Calculated properties

| Formula | Case | Theory | Remark | Thermodynamic energy threshold E$_{thr}$ at 0 K [eV] |
|---|---|---|---|---|
| dipolar dissociation (DD) channel e⁻ + FeH(CO)$_{3}$ → H⁻ + [Fe(CO)$_{3}$]⁺ + e⁻ (gas phase) | - | ωB97M-V//ωB97X-D3(BJ) | not checked against measurements; far from the other functionals | 8.52 |
| dissociative electron attachment to gas-phase HfF$_{2}$(OH) forming OH⁻ and HfF$_{2}$ | - | B2GP-PLYP-D3(BJ)//ωB97X-D3(BJ) | not checked against measurements; the spin-orbit correction may lower a closed shell slightly too much | 3.83 |
| gas-phase ion-pair formation e⁻ + TaEtCl → TaCl⁻ + C2H5⁺ + e⁻ | - | ωB97M-V//ωB97X-D3(BJ) | not checked against measurements; a ground state's spin is unsure | 10.04 |
| gas-phase dissociative ionization e⁻ + Rh(dmae) → Rh + dmae⁺ (rearranged) + 2 e⁻ | dmae: 2-dimethylaminoethoxo | ωB97M-V//ωB97X-D3(BJ) | not checked against measurements; a ground state's spin is unsure; spin-contaminated; an atom's spin-orbit lowering may be too small | 8.25 |
| gas-phase EI fragmentation RhOF + e⁻ → [RhO]⁺ + F + 2e⁻ | - | r2SCAN-D4//ωB97X-D3(BJ) | not checked against measurements | 12.99 |
| dipolar dissociation (DD) channel e⁻ + IrBr$_{3}$ → Br⁻ + [IrBr$_{2}$]⁺ + e⁻ (gas phase) | - | r2SCAN-D4//ωB97X-D3(BJ) | not checked against measurements; a ground state's spin is unsure | 8.38 |
| the gas-phase dissociative electron attachment e⁻ + SnHBr2 → SnHBr⁻ + Br | - | ωB97M-V//ωB97X-D3(BJ) | not checked against measurements | 0.39 |
| gas-phase dissociative ionization e⁻ + HfCp(NMe2) → HfCp + NMe2⁺ + 2 e⁻ | - | r2SCAN-D4//ωB97X-D3(BJ) | not checked against measurements; a ground state's spin is unsure; the ion is taken intact, though it has a lower isomer | 12.37 |
| gas-phase dissociative electron attachment e⁻ + GaMe(NH2)2 → GaMe(NH2)⁻ + NH2 | - | ωB97M-V//ωB97X-D3(BJ) | not checked against measurements | 2.70 |
| gas-phase dissociative ionization e⁻ + SiF3(hfac) → SiF3 + hfac⁺ (rearranged) + 2 e⁻ | hfac: hexafluoroacetylacetonato | r2SCAN-D4//ωB97X-D3(BJ) | not checked against measurements | 14.49 |
| gas-phase EI fragmentation pathway NbO(OH)₃ + e⁻ → [NbO(OH)₂]⁺ + OH + 2e⁻ | - | B2GP-PLYP-D3(BJ)//ωB97X-D3(BJ) | not checked against measurements | 12.68 |
| gas-phase dissociative electron attachment e⁻ + SiPhCl3 → SiPhCl2⁻ + Cl | - | B2GP-PLYP-D3(BJ)//ωB97X-D3(BJ) | not checked against measurements | 2.39 |
| gas-phase ion-pair formation e⁻ + AlMe2(CF3) → AlMe2⁺ + CF3⁻ + e⁻ | - | ωB97M-V//ωB97X-D3(BJ) | not checked against measurements | 7.86 |
| dipolar dissociation (DD) channel e⁻ + NFCl → Cl⁻ + [NF]⁺ + e⁻ (gas phase) | - | r2SCAN-D4//ωB97X-D3(BJ) | not checked against measurements | 11.01 |
| gas-phase ion-pair formation e⁻ + Zr(NMe2)2(OH) → Zr(NMe2)(OH)⁺ + NMe2⁻ + e⁻ | - | PBE0-D3(BJ)//ωB97X-D3(BJ) | not checked against measurements | 9.09 |
| gas-phase dissociative electron attachment e⁻ + Rh(EtCp)(C2H4) → Rh(EtCp)⁻ + C2H4 | - | r2SCAN-D4//ωB97X-D3(BJ) | not checked against measurements | 1.37 |